First-principles data

| Crystal | Space group | Theory | Result |
|---|---|---|---|
| C10H10ClNO3 | P21, #4 | r2SCAN+rVV10 shifted to the HSE06 gap | static index of refraction (electronic only) 1.74; ε_∞ 3.02; refractive index at 589 nm 1.77; Δn (long-wavelength limit) 0.237; Δn at 589 nm 0.266; constringence 27 |
| Na2Ni(SeO3)2 | P-3, #147 | r2SCAN+U shifted to the HSE06 gap | static index of refraction (electronic only) 1.81; ε_∞ 3.26; refractive index at 589 nm 1.84; Δn (long-wavelength limit) 0.158; Δn at 589 nm 0.170; constringence 39 |
| CuU3O10 | P-1, #2 | r2SCAN shifted to the HSE06 gap | static index of refraction (electronic only) 2.11; ε_∞ 4.46; refractive index at 589 nm 2.18; Δn (long-wavelength limit) 0.119; Δn at 589 nm 0.160; constringence 21 |
| Rb2ZnSn | Cmcm, #63 | r2SCAN shifted to the HSE06 gap | static index of refraction (electronic only) 3.04; ε_∞ 9.23; refractive index at 589 nm 4.27; Δn (long-wavelength limit) 0.600; Δn at 589 nm 1.666; energy at which direct absorption first reaches 1 per micrometre 1.02 eV |